cubic Y2O3 (Ia-3), N on O's site next to a vacancy of Y, charge +1, C1 symmetry, local vibrational mode: the 3rd highest of 3 found about its light atoms by r2SCAN (remark: its lab check passed, but had no case like this; the defect has a further local mode, which wasn't calculated; may lie within the host's longitudinal optical band) → isotope shift of the harmonic wavenumber (¹⁵N in place of ¹⁴N at the defect's N) -2.5 cm-1
SiH3(NiPr2) on the chlorinated monoclinic HfO2 (-111) surface (Cl: 2.3 terminal, 6.9 bridging per nm²), molecular adsorption, coverage 0.76 nm⁻² by r²SCAN+rVV10 → net Bader charge on the adsorbate 0.00 e, vacuum level shift on adsorption 0.29 eV
a shorted capacitor of polar (Pca21) HfO2 (001) between Ir(110) electrodes, 8 cation planes thick, fcc Ir strained to fit the film, abrupt single-domain model, polarization counted from cubic fluorite, polarized from bottom to top, with one O moved from the film's outermost layer into the electrode at the top interface, one per 79 Å², neutral cell by PBEsol with a finer k-mesh on r²SCAN+rVV10 geometries (remark: the same calculation in r2SCAN+rVV10 missed its lab check; an electrode reconstructed; the defect may be spread over several sites) → energy to move that O into the electrode 4.63 eV
otherwise hydrogen-terminated Ge(001) 2x1 surface, reaction Si3H8(g) → SiH(SiH3)2* + H* (dissociative adsorption; SiH(SiH3)2 goes to the Ge atom and H to the Sn atom) at the two atoms of one dimer (bare Ge and bare Sn), periodic surface cell, 2.56 nm² by HSE06-D3(BJ)//r²SCAN+rVV10 with a ωB97M-V cluster correction (remark: not checked against measurements) → adsorption energy before reaction (negative if bound) -0.77 eV, reaction energy (from the separated reactants to the product) -1.91 eV
a shorted capacitor of tetragonal (P4mm) KNbO3 (001) between Ir(001) electrodes, 16 cation planes thick, ending in NbO2 below and KO above, fcc Ir strained to fit the film, abrupt single-domain model, polarized toward the top interface, reached by spontaneous reversal from the opposite polarity, at the interface that the polarization points toward by r²SCAN+rVV10 (remark: not checked against measurements) → areal density of contacts from the film's O to the electrode's Ir 6.3 per nm², shortest length of contacts from the film's O to the electrode's Ir 2.26 Å, mean length of contacts from the film's O to the electrode's Ir 2.26 Å, areal density of contacts from the film's K to the electrode's Ir 31.7 per nm², shortest length of contacts from the film's K to the electrode's Ir 2.76 Å, mean length of contacts from the film's K to the electrode's Ir 3.56 Å
step with initial state cyclo[C(O)CCHCHCCCH2CH2]* and final state CHCHCC(O)CH2CH2CC* on Ir (100) by harmonic transition-state theory on optB88-vdW//rev-vdW-DF2 (remark: the same calculation in rev-vdW-DF2 missed its lab check on barriers) → log10 of the forward rate constant in s⁻¹ (200 °C) 4.6, log10 of the forward rate constant in s⁻¹ (300 °C) 6.1, log10 of the forward rate constant in s⁻¹ (400 °C) 7.2, log10 of the backward rate constant in s⁻¹ (300 °C) -0.5
cleavage by aqueous HCl of the Zr–N bond in a Zr(OH)3-NHZr(OH)3 cluster modeling the oxidized surface of zirconium nitride, pathway with the new ligand coordinating to the metal first, 3 additional explicit waters, preformed etchant complex at 1 mol/L by ωB97M-V/C-PCM//B3LYP-D4 (remark: this method missed its lab check; the change with temperature is unreliable; the metal has fewer neighbors than in many solids, so may react far more easily than its film; the metal may hold too few waters; ωB97M-V's barriers on metals are below measured ones; forms with a further bridge, which can be much lower, were left out) → log10 of the Eyring rate per bond in s⁻¹ (80 °C, 1 mol/L of preassociated etchant) 4.6
a Ga vacancy near the interface of pseudomorphic Al0.5Ga0.5N on GaN(0001), 4.2 Å into the GaN from interface 2, the N face, (000-1), of GaN against Al0.5Ga0.5N, at a site bonded to 4 N by HISS (remark: one site in one model; a broken-symmetry spin state; the same calculation in HSE06 missed its lab check) → effective correlation energy U (charge 0) 0.55 eV
an O vacancy near the interface of SiO2 on Si3N4 (model 2), 5.4 Å into the amorphous SiO2 from interface 1, at a site bonded to 2 Si by HSE06 (remark: one site in one model; the carrier is trapped on other atoms nearby; its rebonding leaves an atom further out short of a bond; this method missed its lab check) → effective correlation energy U (charge +1) -1.00 eV
reaction Rh(CH3C(O)CHC(CH2)O)(acac)2* → Rh(acac)2* + CH3C(O)CHC(CH2)O* on Rh(111) precovered with 23.5 B per nm², 1.57 nm² cell, acac: acetylacetonate by r²SCAN+rVV10//rev-vdW-DF2 (remark: the same calculation in rev-vdW-DF2 missed its lab check on clean surfaces' barriers; the surface itself rearranges; the layer rearranges into a higher form than its reference, and a lower one may exist; the layer has a lower arrangement that the search missed; the energy of spin polarization is rev-vdW-DF2's; counts from the reactant's rearranged layer; the search may have missed a lower arrangement of the layer; the slab's lower magnetic state isn't used) → reverse activation barrier from the separately adsorbed products 3.61 eV
rutile TiO2, Co-for-Ti substitution, charge 0, spin 1/2, about C1 symmetry, nucleus: O with 1 Co at 1.89 Å and 2 Ti at 1.92 to 1.98 Å, 1.89 Å from the atom with the most spin, mean of 3 alike by DD-PBE0 on HSE06 geometries (remark: a lower, rearranged state exists) → isotropic ¹⁷O hyperfine coupling a -2.02 MHz, axial ¹⁷O hyperfine coupling b (A∥ = a + 2b) 5.75 MHz, quadrupole coupling eQVzz/h of ¹⁷O -5.39 MHz, net spin on the atom (in its Voronoi cell) 0.002 electrons
(0001) face of beta-Si3N4 carrying 6.0 NH2 sites and 6.0 NH sites per nm², band of the Si-N stretch of NH bonded to Hf and Si (one mode per cell) at the reacting site before the step N-Hf(NH2)(NEtMe)2* + NH3 → N-Hf(NH2)2(NEtMe)* + HNEtMe (earlier: Hf(NEtMe)4 binds at N-H and loses NEtMe as HNEtMe, then NH3 replaces the grafted group's NEtMe with NH2, releasing HNEtMe), supercell cross-section 1.5 nm² by r²SCAN+rVV10 (remark: such values missed their lab check in r2SCAN+rVV10) → harmonic wavenumber 888 cm-1
decomposition of surface-bound CH3CH(CH3)OH to surface-bound CH3C(CH3)OH and H on Mo(110) with 10.7 coadsorbed F atoms per nm², cell cross-section 1.12 nm^2 by harmonic transition-state theory on optB88-vdW//rev-vdW-DF2 (remark: the same calculation in rev-vdW-DF2 missed its lab check on clean surfaces' barriers; the layer has a lower arrangement that the search missed; the barrier may be too high, as the path starts above the reactants' lowest state; the barrier may be too low, as DFT didn't follow the whole path; may be too fast, as any rise to the separated fragments isn't counted) → log10 of the forward rate constant in s⁻¹ (200 °C) -2.5, log10 of the forward rate constant in s⁻¹ (300 °C) 0.2, log10 of the forward rate constant in s⁻¹ (400 °C) 2.2
silanol-terminated SiO2 (α-cristobalite, (101) face) with 4.9 single ≡Si–OH sites per nm², C atom (in C6H15O6Si; bonded to 2 H, O and C; one of 2 alike) of the adsorbed product of the step O-Si(OEt)3* + O3 → O-Si(OEt)2(OCHMe-OOOH)* (earlier: Si(OEt)4 binds at O-H and loses OEt as EtOH), adsorption density 0.61 nm⁻² by r²SCAN+rVV10 (remark: the product may have lower forms) → bond length C-H 1.09 Å, bond length C-O 1.45 Å, bond length C-C 1.51 Å, height above the adsorbate-free surface's top heavy atom 1.9 Å
Si1 Ti1 (#62), Y diffusing by the vacancy mechanism, Ti-site substitution plus Ti vacancy, b < c < a cell convention by RPBE on r²SCAN geometries (remark: not checked against measurements; activation energies built on it missed their lab check) → migration barrier (along [010]) 3.13 eV, upper bound on the migration barrier (in all three dimensions) 3.58 eV, top of the highest hop in which the guest moves (above the lowest guest-vacancy pair) 2.78 eV
A-La2O3, Sc-for-La substitution, M_tot = 1 μ_B at q = +1, M_tot = 0 μ_B at q = 0 by HISS (remark: the host also self-traps holes; such barriers missed their lab check, and real ones can be far lower) → classical capture barrier from the configuration-coordinate curves (hole capture at charge 0) 0.00 eV, Marcus capture barrier (hole capture at charge 0) 0.00 eV